{"formula": "SiH2Cl* → SiH2* + Cl* on the Si-terminated C54-TiSi2(111) surface", "xc": "r2SCAN+rVV10//rev-vdW-DF2", "remark": "the same calculation in rev-vdW-DF2 missed its lab check", "activation barrier from the adsorbed reactant [eV]": 0.17}
{"formula": "interstitial H near the interface of Si3N4 on Si(001)", "case": "1.6 Å into the Si from interface 2, bonded to 2 Si at charge +1, bonded to 1 Si at charge -1, Fermi level at the VBM of Si, against H2 molecules", "xc": "r2SCAN", "remark": "one site in one model; not checked against measurements", "formation energy (charge +1) [eV]": 0.17, "formation energy (charge 0) [eV]": 1.09, "formation energy (charge -1) [eV]": 1.84}
{"formula": "a-In-Ga-O (cation ratio In:Ga = 1:2)", "case": "In atom (bonded to 5 O; 2.94 Å from the defect) at interstitial H (charge +1; as a hydroxyl; nearest metals Ga at 2.5 Å, Ga at 2.6 Å, In at 2.7 Å, Ga at 2.7 Å and In at 2.9 Å)", "xc": "HSE06 on r2SCAN geometries", "remark": "such values missed their lab check, which had only other elements; a learned potential made the glass; includes a lasting rearrangement of the glass", "quadrupole coupling C_Q of ¹¹⁵In [MHz]": -162}
{"formula": "polar o-phase (Pca21) ZrO2 (101) film with 7 layers of metal ions and vacuum on both sides", "case": "polar along c, both faces bare", "xc": "one-shot HSE06 on r2SCAN+rVV10 orbitals and geometries", "remark": "not checked against measurements; it may have no barrier to the lower form; only metastable; the k-mesh can miss a band edge", "electron affinity (from the bulk band edge, polarization's positive face) [eV]": 1.21, "electron affinity (from the bulk band edge, polarization's negative face) [eV]": 2.64}
{"formula": "SiCl* + * → Cl* + Si* on Ir(111), with * a surface site", "xc": "harmonic transition-state theory on r2SCAN+rVV10//rev-vdW-DF2", "remark": "the same calculation in rev-vdW-DF2 missed its lab check on barriers", "log10 of the forward rate constant in s⁻¹ (200 °C)": 1.0, "log10 of the forward rate constant in s⁻¹ (300 °C)": 3.1, "log10 of the forward rate constant in s⁻¹ (400 °C)": 4.5, "log10 of the backward rate constant in s⁻¹ (300 °C, per site at unit coverages)": 7.8}
{"formula": "TiI4 + SiH(CH3)3 → TiHI3 + SiI(CH3)3 (gas-phase ligand exchange)", "xc": "ωB97M-V//ωB97X-D3(BJ)", "Eckart tunneling factor at the highest transition state (100 °C)": 1, "Eckart tunneling factor at the highest transition state (200 °C)": 1, "Eckart tunneling factor at the highest transition state (300 °C)": 1, "Eckart tunneling factor at the highest transition state (400 °C)": 1}
{"formula": "borophosphosilicate glass with three B and two P to 14 Si (modelled as Si28B6P4O75)", "case": "one NO molecule, at one cell's lowest site, centred 3.1 Å from the nearest atom of the undisturbed glass, closest contact N to O 2.92 Å", "xc": "r2SCAN on r2SCAN+rVV10 geometries", "remark": "not checked against measurements; the glass is a bond-switching model; the search can miss sites where the gas takes an electron or reacts", "solution energy (from the free gas, negative if bound) [eV]": -0.14}
{"formula": "SiH2(NMe2)2 adsorbed on hydroxylated monoclinic HfO2(-111), with 2.3 terminal OH and 2.3 bridging OH per nm²", "case": "adsorbed as the whole molecule, 0.76 per square nanometre", "xc": "r2SCAN+rVV10", "remark": "not checked against measurements; a bond of the surface opens", "adsorption energy (negative if bound) [eV]": -1.52}